Computed values

ScInSi₂O₇ [C2] was studied in GGA-PBE, where its bulk modulus B equals 154 GPa.
Within r²SCAN, an ultrathin sheet of PdPtSTe [R3m] (4 layers thick) (remark: doubtful) is found to have a workfunction of 5.73 eV.
Sc3AlN4 [Pmmm] was studied in GGA-PBE, where its bulk modulus B equals 206 GPa.
ilmenite-type ZnSnO₃ was studied in MACE-MPA-0 (machine-learned potential), where its shear modulus (VRH average) equals 38.26 GPa, its Young's modulus E in the Hill approximation equals 105.8 GPa, its elastic modulus C11 equals 265.6 GPa, its elastic modulus C12 equals 136.2 GPa, its elastic modulus C13 equals 89.15 GPa and its elastic modulus C33 equals 217.4 GPa.
An ultrathin sheet of SiC [P6̄m2] (2 layers thick) was studied in LDA, where its cleavage energy equals 0.44 J/m^2.
A neutral S-site vacancy (V_{S}) in HfSnS₂Se₂ [P2/m] (biaxial ε∥ = +0.5% on (100), 24 atoms/cell) was studied in PBE+D3(BJ), where its mean radial shift ⟨Δr⟩ of the defect's first neighbours (negative if inward) equals 0.361 angstrom and its maximum atomic displacement in the host lattice equals 0.418 angstrom.
Within PBE+D3(BJ), AlIn₃Ga₄Sb₈ [Cm] is found to have a cell volume per atom of 31.5 Å^3/atom.
A neutral Se-site vacancy (V_{Se}) (site 2 of 3) in ZrPtSe₃Te [P3m1] (relative to the pure elements, supercell of 24 atoms) was studied in r2SCAN+D3(BJ), where its energy of formation equals 1.84 eV.
Within r²SCAN, Ta₂W₃Mo₂ [Fmm2] (remark: doubtful: it includes the strain energy of another functional's geometry) is found to have an E_f of -0.05 eV atom⁻¹.
Within PBE+U, TiFeO3 [R3c] (remark: doubtful) is found to have a computed largest energy gap near the Fermi level of 1.619 eV.
Within GGA-PBE, a Cr atom occupying a Fe lattice site (Cr_{Fe}) (next to 6 Fe, 4 Ni and 2 Pt) in Fe₂PtNi [P2/m] (1 out of 16) (remark: doubtful) is found to have a DOS within ~0.4 eV of EF of 0.985 states/eV per atom, a spin polarization P close to the Fermi level of -51.63 %, a net spin magnetization integrated over the cell of 44.71 Bohr magnetons and a highest spin moment of any atom of 2.853 Bohr magnetons.
Within LDA, S substituting for Se (site 3 of 3) in Hf2Se3Te [P3m1] (1 in 12) is found to have a DOS within ~0.4 eV of EF of 0.174 states/eV per atom.